Simulation summary

Task: estimate the r²SCAN+rVV10 result for a surface Si atom (bonded to H and 3 Si; 0.2 Å below the adsorbate-free surface's top heavy atom) beside reacted GeH4 (split into GeH3 (on Si) and H (on Si)) on bare Si(100) in the p(2×2) buckled-dimer reconstruction (coverage 0.85 × 10¹⁴ cm⁻²) (remark: other products may be lower).
Answer: bond distance R(Si–H) 1.49 Å, lower end of the Si–Si bond-length range 2.36 Å and longest Si–Si bond 2.45 Å